Computed values

| Compound | Symmetry | Case | Theory | Result |
|---|---|---|---|---|
| Mg4ZnCdO6 | C2 | - | GAM | E_f -1.78 eV/atom |
| ZnVO3 | P-1 | (001) surface plane, 10.0 Å thick film | HSE06 | average distance from each atom to its closest neighbor 1.803 Å; film thickness measured between the outermost atomic centers 8.727 Å; minimum atomic pair distance r_min 1.656 Å |